With r²SCAN+rVV10, we obtain for the (001) surface of LuOCl in P4/nmm an ionization potential (IP) of 7.78 eV.
With r²SCAN+rVV10, we obtain for the (101) surface of Ra(OH)2 in C2 an ionization potential (IP) of 4.80 eV.
Calculations on the (100) surface plane of villiaumite (sodium fluoride) with r2SCAN yield an ionization potential (IP) of 7.21 eV.
With r2SCAN, we obtain for the (100) surface of TlPaO3 in Pm-3m an ionization potential (IP) of 5.52 eV.
With r²SCAN+rVV10, we obtain for the 3R-CuLaO2 (01-12) surface an ionization potential (IP) of 4.15 eV.
With r2SCAN, we obtain for the chalcopyrite copper thiogallate (110) surface in I-42d an ionization potential (IP) of 5.49 eV.
With r²SCAN+rVV10, we obtain for the monoclinic RhNa3F6 (10-1) surface in P2_1/c an ionization potential (IP) of 5.03 eV.
Calculations on the rhombohedral Ca2TeI2 (0001) surface in R-3m with r²SCAN+rVV10 yield an ionization potential (IP) of 6.32 eV.
With r²SCAN+rVV10, we obtain for the trigonal Sn2BaN2 (0001) surface in P-3m1 an ionization potential (IP) of 5.31 eV.
Calculations on the (0001) surface of HfNI in R-3m with rev-vdW-DF2 yield an ionization potential (IP) of 5.21 eV.
Calculations on the (110) surface plane of orthorhombic InOF (indium oxide fluoride) in Fddd with r2SCAN yield an ionization potential (IP) of 7.32 eV.
With r²SCAN+rVV10, we obtain for the vacancy-ordered double perovskite potassium chlorostannate (111) surface in Fm-3m an ionization potential (IP) of 7.29 eV.